Calculated properties

DFT-r2SCAN run on MgHfO3 (R3c) finished: rms atomic displacement of magnesium per Cartesian direction at 298 K = 0.072 Å, rms atomic displacement of hafnium per Cartesian direction at 298 K = 0.056 Å, rms atomic displacement of oxygen per Cartesian direction at 298 K = 0.071 Å
r2SCAN+U run on NiSnO3 (R-3) finished: rms atomic displacement of nickel per Cartesian direction at 298 K = 0.065 Å, rms atomic displacement of tin per Cartesian direction at 298 K = 0.057 Å, rms atomic displacement of oxygen per Cartesian direction at 298 K = 0.070 Å
r2SCAN+rVV10 run on CsHoZnSe3 (Cmcm) finished: rms atomic displacement of cesium per Cartesian direction at 298 K = 0.146 Å, rms atomic displacement of holmium per Cartesian direction at 298 K = 0.099 Å, rms atomic displacement of zinc per Cartesian direction at 298 K = 0.115 Å, rms atomic displacement of selenium per Cartesian direction at 298 K = 0.102 Å
DFT-r2SCAN run on scheelite-type SrZnF4 finished: rms atomic displacement of strontium per Cartesian direction at 298 K = 0.099 Å, rms atomic displacement of zinc per Cartesian direction at 298 K = 0.113 Å, rms atomic displacement of fluorine per Cartesian direction at 298 K = 0.139 Å
DFT-r2SCAN run on InAl2N3 (Cmc21) finished: rms atomic displacement of indium per Cartesian direction at 298 K = 0.063 Å, rms atomic displacement of aluminum per Cartesian direction at 298 K = 0.058 Å, rms atomic displacement of nitrogen per Cartesian direction at 298 K = 0.063 Å
DFT-r2SCAN run on Na2C2O4 (P21/c) finished: rms atomic displacement of sodium per Cartesian direction at 298 K = 0.126 Å, rms atomic displacement of carbon per Cartesian direction at 298 K = 0.102 Å, rms atomic displacement of oxygen per Cartesian direction at 298 K = 0.127 Å
DFT-r2SCAN run on Y2AlSi2 (Immm) finished: rms atomic displacement of yttrium per Cartesian direction at 298 K = 0.069 Å, rms atomic displacement of aluminum per Cartesian direction at 298 K = 0.087 Å, rms atomic displacement of silicon per Cartesian direction at 298 K = 0.075 Å
r2SCAN+U run on CsTiF4 (P4/nmm) finished: rms atomic displacement of cesium per Cartesian direction at 298 K = 0.145 Å, rms atomic displacement of titanium per Cartesian direction at 298 K = 0.087 Å, rms atomic displacement of fluorine per Cartesian direction at 298 K = 0.146 Å
r2SCAN+rVV10 run on BaInGeF (P4/nmm) finished: rms atomic displacement of barium per Cartesian direction at 298 K = 0.116 Å, rms atomic displacement of indium per Cartesian direction at 298 K = 0.115 Å, rms atomic displacement of germanium per Cartesian direction at 298 K = 0.122 Å, rms atomic displacement of fluorine per Cartesian direction at 298 K = 0.124 Å
r2SCAN+U run on Na2Co(HPO3)2 (P212121) finished: rms atomic displacement of sodium per Cartesian direction at 298 K = 0.138 Å, rms atomic displacement of cobalt per Cartesian direction at 298 K = 0.087 Å, rms atomic displacement of hydrogen per Cartesian direction at 298 K = 0.161 Å, rms atomic displacement of phosphorus per Cartesian direction at 298 K = 0.085 Å, rms atomic displacement of oxygen per Cartesian direction at 298 K = 0.121 Å
DFT-r2SCAN run on BaCa4Co2N4 (P4/ncc) finished: rms atomic displacement of barium per Cartesian direction at 298 K = 0.108 Å, rms atomic displacement of calcium per Cartesian direction at 298 K = 0.086 Å, rms atomic displacement of cobalt per Cartesian direction at 298 K = 0.082 Å, rms atomic displacement of nitrogen per Cartesian direction at 298 K = 0.096 Å
DFT-r2SCAN run on C15 LaNi2 (Fd-3m) finished: rms atomic displacement of lanthanum per Cartesian direction at 298 K = 0.125 Å, rms atomic displacement of nickel per Cartesian direction at 298 K = 0.095 Å
DFT-r2SCAN run on half-Heusler TiNiSb finished: rms atomic displacement of titanium per Cartesian direction at 298 K = 0.079 Å, rms atomic displacement of nickel per Cartesian direction at 298 K = 0.085 Å, rms atomic displacement of antimony per Cartesian direction at 298 K = 0.072 Å
r2SCAN+U run on BaMnO3 (P63cm) finished: rms atomic displacement of barium per Cartesian direction at 298 K = 0.102 Å, rms atomic displacement of manganese per Cartesian direction at 298 K = 0.074 Å, rms atomic displacement of oxygen per Cartesian direction at 298 K = 0.091 Å
r2SCAN+U run on CdCo(AsO4)(OH) (Pnma) finished: rms atomic displacement of cadmium per Cartesian direction at 298 K = 0.132 Å, rms atomic displacement of cobalt per Cartesian direction at 298 K = 0.081 Å, rms atomic displacement of hydrogen per Cartesian direction at 298 K = 0.143 Å, rms atomic displacement of arsenic per Cartesian direction at 298 K = 0.075 Å, rms atomic displacement of oxygen per Cartesian direction at 298 K = 0.107 Å
DFT-r2SCAN run on KAgO (I4/mmm) finished: rms atomic displacement of potassium per Cartesian direction at 298 K = 0.132 Å, rms atomic displacement of silver per Cartesian direction at 298 K = 0.125 Å, rms atomic displacement of oxygen per Cartesian direction at 298 K = 0.125 Å
r2SCAN+rVV10 run on Ba2GeSe2S2 (P21/m) finished: rms atomic displacement of barium per Cartesian direction at 298 K = 0.117 Å, rms atomic displacement of germanium per Cartesian direction at 298 K = 0.104 Å, rms atomic displacement of selenium per Cartesian direction at 298 K = 0.128 Å, rms atomic displacement of sulfur per Cartesian direction at 298 K = 0.114 Å
r2SCAN+rVV10 run on CsErSiS4 (P212121) finished: rms atomic displacement of cesium per Cartesian direction at 298 K = 0.163 Å, rms atomic displacement of erbium per Cartesian direction at 298 K = 0.102 Å, rms atomic displacement of silicon per Cartesian direction at 298 K = 0.100 Å, rms atomic displacement of sulfur per Cartesian direction at 298 K = 0.111 Å
DFT-r2SCAN run on Tb2OS2 (P21/c) finished: rms atomic displacement of terbium per Cartesian direction at 298 K = 0.075 Å, rms atomic displacement of oxygen per Cartesian direction at 298 K = 0.078 Å, rms atomic displacement of sulfur per Cartesian direction at 298 K = 0.085 Å
DFT-r2SCAN run on Nd3NiGaS7 (P63) finished: rms atomic displacement of neodymium per Cartesian direction at 298 K = 0.092 Å, rms atomic displacement of nickel per Cartesian direction at 298 K = 0.095 Å, rms atomic displacement of gallium per Cartesian direction at 298 K = 0.091 Å, rms atomic displacement of sulfur per Cartesian direction at 298 K = 0.093 Å
DFT-r2SCAN run on MgPt5P (P4/mmm) finished: rms atomic displacement of magnesium per Cartesian direction at 298 K = 0.082 Å, rms atomic displacement of platinum per Cartesian direction at 298 K = 0.067 Å, rms atomic displacement of phosphorus per Cartesian direction at 298 K = 0.069 Å
DFT-r2SCAN run on γ-P3N5 finished: rms atomic displacement of phosphorus per Cartesian direction at 298 K = 0.051 Å, rms atomic displacement of nitrogen per Cartesian direction at 298 K = 0.063 Å
DFT-r2SCAN run on TaW (Imma) finished: rms atomic displacement of tantalum per Cartesian direction at 298 K = 0.054 Å, rms atomic displacement of tungsten per Cartesian direction at 298 K = 0.052 Å
r2SCAN+rVV10 run on Rb2Ba3Cu2Sb2S10 (C2/m) finished: rms atomic displacement of rubidium per Cartesian direction at 298 K = 0.150 Å, rms atomic displacement of barium per Cartesian direction at 298 K = 0.123 Å, rms atomic displacement of copper per Cartesian direction at 298 K = 0.141 Å, rms atomic displacement of antimony per Cartesian direction at 298 K = 0.110 Å, rms atomic displacement of sulfur per Cartesian direction at 298 K = 0.128 Å
r2SCAN+rVV10 run on FrLiPo (P4/nmm) finished: rms atomic displacement of francium per Cartesian direction at 298 K = 0.160 Å, rms atomic displacement of lithium per Cartesian direction at 298 K = 0.172 Å, rms atomic displacement of polonium per Cartesian direction at 298 K = 0.139 Å
DFT-r2SCAN run on Na3TlO2 (Pnma) finished: rms atomic displacement of sodium per Cartesian direction at 298 K = 0.120 Å, rms atomic displacement of thallium per Cartesian direction at 298 K = 0.096 Å, rms atomic displacement of oxygen per Cartesian direction at 298 K = 0.106 Å
r2SCAN+rVV10 run on Ba2GeP2 (P21/c) finished: rms atomic displacement of barium per Cartesian direction at 298 K = 0.104 Å, rms atomic displacement of germanium per Cartesian direction at 298 K = 0.098 Å, rms atomic displacement of phosphorus per Cartesian direction at 298 K = 0.104 Å
r2SCAN+U run on Sr6Co5O15 (C2) finished: rms atomic displacement of strontium per Cartesian direction at 298 K = 0.082 Å, rms atomic displacement of cobalt per Cartesian direction at 298 K = 0.064 Å, rms atomic displacement of oxygen per Cartesian direction at 298 K = 0.087 Å
DFT-r2SCAN run on zircon-type TmVO4 finished: rms atomic displacement of thulium per Cartesian direction at 298 K = 0.067 Å, rms atomic displacement of vanadium per Cartesian direction at 298 K = 0.065 Å, rms atomic displacement of oxygen per Cartesian direction at 298 K = 0.093 Å
DFT-r2SCAN run on CuMnSbS4 (Imma) finished: rms atomic displacement of copper per Cartesian direction at 298 K = 0.116 Å, rms atomic displacement of manganese per Cartesian direction at 298 K = 0.099 Å, rms atomic displacement of antimony per Cartesian direction at 298 K = 0.094 Å, rms atomic displacement of sulfur per Cartesian direction at 298 K = 0.098 Å
r2SCAN+U run on PrCu3Fe4O12 (Im-3) finished: rms atomic displacement of praseodymium per Cartesian direction at 298 K = 0.063 Å, rms atomic displacement of copper per Cartesian direction at 298 K = 0.059 Å, rms atomic displacement of iron per Cartesian direction at 298 K = 0.061 Å, rms atomic displacement of oxygen per Cartesian direction at 298 K = 0.070 Å
DFT-r2SCAN run on Li4Sr3Ge2N6 (C2/m) finished: rms atomic displacement of lithium per Cartesian direction at 298 K = 0.113 Å, rms atomic displacement of strontium per Cartesian direction at 298 K = 0.099 Å, rms atomic displacement of germanium per Cartesian direction at 298 K = 0.065 Å, rms atomic displacement of nitrogen per Cartesian direction at 298 K = 0.085 Å